Task: estimate the ωB97M-V//ωB97X-D3(BJ) result for the gas-phase dissociative electron attachment e⁻ + GaMe2(OSiH3) → GaMe(OSiH3)⁻ + CH3 (remark: not checked against measurements).
Answer: 0 K thermochemical limit for the reaction 1.45 eV

Task: estimate the ωB97M-V//ωB97X-D3(BJ) result for the gas-phase ion-pair formation e⁻ + SnEt2Cl2 → SnEt2Cl⁺ + Cl⁻ + e⁻ (remark: not checked against measurements).
Answer: 0 K thermochemical limit for the reaction 7.25 eV

Task: estimate the B2GP-PLYP-D3(BJ)//ωB97X-D3(BJ) result for the gas-phase dissociative electron attachment e⁻ + BMe2(NHMe) → BMe(NHMe) + CH3⁻ (remark: not checked against measurements).
Answer: 0 K thermochemical limit for the reaction 4.33 eV

Q: What does B2GP-PLYP-D3(BJ)//ωB97X-D3(BJ) give for the gas-phase dissociative electron attachment e⁻ + GaMe2(CH2SiMe3) → GaMe(CH2SiMe3) + CH3⁻ (remark: not checked against measurements)?
A: The 0 K thermochemical limit for the reaction is 3.24 eV.